Computed values

According to r²SCAN+rVV10, yttrium-doped ZrO₂, antipolar orthorhombic phase (Pbca), 12.5% of cation sites doped, 3.12% of oxygen sites vacant as compensation (unstressed, disorder represented by a single Zr₂₈Y₄O₆₂ quasirandom cell) has a shortest edge length of the pseudo-cubic unit cell of 5.082 Å, a pseudocubic lattice parameter bpc, with apc ≤ bpc ≤ cpc of 5.144 Å and a maximum pseudocubic lattice parameter of 5.272 Å.
At the r²SCAN ΔSCF on r²SCAN+rVV10 geometries level, a C atom (in C2H4O2; bonded to 2 O and C, and to C of the surface) of reacted acetic acid (turned into C3H7O2 (with CH3 from the slab, on Si)) on am-SiO₂ with a surface concentration of 4.1 Si-CH₃ moieties per nm² (adsorbed at a surface density of 0.69 × 10¹⁴ per cm²) (remark: its lab check passed, but had no case like this; one small patch, and a learned potential made the glass; other products may be lower) shows a C 1s core-level binding energy (CLBE, from the surface's pre-adsorption vacuum level, aligned to one measured peak) of 292.82 eV.